Calculated properties

Task: estimate the DFT (PBEsol) result for GdRu2Ge2 (I4/mmm) (on the lattice of GdFe2Ge2).
Answer: DOS within ~0.2 eV of E_F 0.614 states/eV per atom and largest local spin magnetic moment μ_spin 6.803 μB

Task: estimate the DFT (r2SCAN) result for WP (#187) (-1% uniaxial strain along [11-20]).
Answer: DOS within ~0.2 eV of E_F 0.364 states/eV per atom and ⟨v_F⟩ 7.013 10⁵ m/s

Q: What does PW91 give for MoNbTi₂N₄ (#156) (+1% uniaxial strain along [1-100], other dimensions held)?
A: The DOS within ~0.2 eV of E_F is 0.662 states/eV per atom.

Task: estimate the SCAN result for CoRuSi₄ (#166) (at 6 GPa) (remark: doubtful: the cell may not be fully relaxed).
Answer: DOS within ~0.2 eV of E_F 0.275 states/eV per atom

Task: estimate the DFT (PBE) result for PtCoRuSi₆ (#156) (+0.75% shear strain between [1-100] and [0001]).
Answer: DOS within ~0.2 eV of E_F 0.382 states/eV per atom

Task: estimate the r2SCAN+D3(BJ) result for ZnGeN₂ (#187) (on the lattice of ZnSiN2).
Answer: DOS within ~0.2 eV of E_F 0.255 states/eV per atom and ⟨v_F⟩ 4.552 10⁵ m/s

Q: What does DFT (r2SCAN) give for Al₃TiO₆ (#146)?
A: The DOS within ~0.2 eV of E_F is 0.418 states/eV per atom, the spin polarisation of the electronic states near the Fermi level is 100 % and the largest local spin magnetic moment μ_spin is 0.699 μB.

Task: estimate the optB86b-vdW result for W₂VNb (#10).
Answer: DOS within ~0.2 eV of E_F 0.771 states/eV per atom

Q: What does DFT (PBE) give for AlAuFeMn (#216) (on the lattice of MnFeNiAl)?
A: The DOS within ~0.2 eV of E_F is 0.504 states/eV per atom, the ⟨v_F⟩ is 3.985 10⁵ m/s, the spin polarisation of the electronic states near the Fermi level is 17.85 % and the largest local spin magnetic moment μ_spin is 2.750 μB.

Q: What does DFT (LDA) give for VTiGe₂Si₂ (#22) (+1.12% shear strain between [001] and [100])?
A: The DOS within ~0.2 eV of E_F is 0.355 states/eV per atom.

Q: What does DFT (LDA) give for ZrSi (#65) (on the lattice of TiSi)?
A: The DOS within ~0.2 eV of E_F is 0.342 states/eV per atom.

Task: estimate the DFT (PBE) result for GaFe₃Mn₃Si (#160) (+0.5% uniaxial strain along [0001]) (remark: doubtful).
Answer: DOS within ~0.2 eV of E_F 0.580 states/eV per atom, spin polarisation of the electronic states near the Fermi level 69.77 %, largest local spin magnetic moment μ_spin 2.483 μB, E_strained − E_unstrained 0.269 meV atom⁻¹ and stress along the uniaxial loading direction (positive for tension) 1.655 GPa

Q: What does DFT (PBEsol) give for Ca2NbSnO6 (I4/m) (at 7.5 GPa)?
A: The DOS within ~0.2 eV of E_F is 0.722 states/eV per atom.

Task: estimate the DFT (PBEsol) result for PbY₃C (#221) (on the lattice of La3PbC).
Answer: DOS within ~0.2 eV of E_F 0.567 states/eV per atom

Q: What does rev-vdW-DF2 give for Zn₄SSe₃ (#25) (at 4 GPa) (remark: doubtful: the average over energy may be far from the value at the Fermi level itself, and can even change the other way)?
A: The DOS within ~0.2 eV of E_F is 0.208 states/eV per atom.

Q: What does DFT (LDA) give for AlCo₂Ta (#123)?
A: The DOS within ~0.2 eV of E_F is 0.749 states/eV per atom and the ⟨v_F⟩ is 3.629 10⁵ m/s.